Q: What does RPBE//r2SCAN+rVV10 give for the reaction H* + H* → H2(g) (recombinative desorption) with one atom from each of two neighbouring top atoms that aren't dimerised (SiH-H and SiH-H) on H-terminated Si(001)-(2×1) under +1.5% in-plane strain (2.44 nm² cell) (remark: r2SCAN+rVV10 missed its lab check on barriers; a lower path may exist)?
A: The forward activation energy is 2.60 eV and the reverse activation energy from the adsorbed products is 2.65 eV.

Q: What does HSE06-D3(BJ)//r2SCAN+rVV10 with a ωB97M-V cluster correction give for the etch step (*O)3Ti(OH) + HCl(g) → (*O)3TiCl + H2O(g) (HCl replacing OH; Ti in place of the reacting Si atom) on SiO₂(101) surface in the α-cristobalite phase with a silanol number of 4.9 OH/nm² (single silanols) (1.63 nm² cell) (remark: r2SCAN+rVV10 missed its lab check on barriers; a higher saddle may lie on the way; the saddle covers only a later part of the step)?
A: The activation energy relative to the start of the reaction path is 0.28 eV, the barrier height relative to the separated reactants is -0.58 eV and the overall reaction barrier, taken as the greatest climb from any state to a later one on the energy profile including desorption is 0.61 eV.